formula & symmetry & case & functional & remark & result & experiment \\
\hline
SnKS3 & P-1 & -4.5% biaxial strain in the (001) plane & PBEsol & - & volume 26.0 Å³/atom & - \\
AlAuSr2 & R3m & on the lattice of Sr2PdAl & vdW-DF2 & - & density of states within about 0.2 eV of the Fermi level 1.040 states/eV per atom; mean Fermi velocity 3.107 10⁵ m/s & - \\
wurtzite BeTe & - & +1.5% biaxial strain in the (11-20) plane, other dimensions held & GW (G₀W₀@r²SCAN) & - & computed smallest direct gap 3.875 eV & unstrained BeTe (zinc blende, F-43m): smallest direct gap 4.1 eV (300 K, optical reflection) \\
SnGe2Se6 & C2/m & on the lattice of SnPt2Se6 & LDA & - & density of states within about 0.2 eV of the Fermi level 0.419 states/eV per atom & - \\
Cd2CuTi2Zr & I4/mmm & - & HSE06 & - & density of states within about 0.4 eV of the Fermi level 0.516 states/eV per atom; spin polarisation near the Fermi level 12.54 %; largest spin moment on one atom 1.431 μB & - \\
Mg4PtCu & I422 & - & PET-MAD-S 1.6 (machine-learned potential) & - & shear modulus (Hill average) 29.08 GPa; Young's modulus (Hill average) 75.73 GPa; elastic constant C11 91.30 GPa; elastic constant C12 67.58 GPa; elastic constant C13 35.33 GPa; elastic constant C33 115.7 GPa & - \\
InAuZr & P63mc & - & r²SCAN & - & lattice constant a 4.592 Å; lattice constant c 6.924 Å; density 10.59 g/cm³; mean distance to the nearest neighbour 2.785 Å & - \\
Nb2ZnC & P63/mmc & +1% biaxial strain in the (10-10) plane & r²SCAN & - & lattice constant c 13.77 Å; density 7.432 g/cm³; mean distance to the nearest neighbour 2.349 Å; shortest distance from C to its first shell of neighbours 2.173 Å; longest distance from C to its first shell of neighbours 2.184 Å; strain normal to the (10-10) plane -0.766 % & - \\
SnIn2AgAu2 & P-4m2 & -0.75% biaxial strain in the (001) plane & HSE12s & - & computed band gap 0.00 eV & - \\
CsNaTe & P-6m2 & - & HSE06 & - & volume 43.4 Å³/atom & - \\
Sn2Cu & I4/mcm & on the lattice of AgSn2 & PET-OMAD-S (machine-learned potential) & without LO-TO splitting & highest zone-center phonon 100 cm-1 & - \\
Re2N & P63/mmc & - & r²SCAN+rVV10 & - & volume 11.3 Å³/atom & - \\
ZnIr3W2 & P4/mmm & - & PET-OMat-S (machine-learned potential) & - & bulk modulus 263 GPa & - \\
Sn2AuCu2 & P3m1 & at 3 GPa & PET-OMat-S (machine-learned potential) & - & volume 18.6 Å³/atom & - \\
YCu4Zn2 & I4/mmm & - & BLYP & doubtful: it includes the strain energy of another functional's geometry & formation energy -0.20 eV/atom & - \\
Lu3LaO6 & Pmn21 & +2% biaxial strain in the (100) plane, other dimensions held & PBEsol & - & computed smallest direct gap 2.481 eV & - \\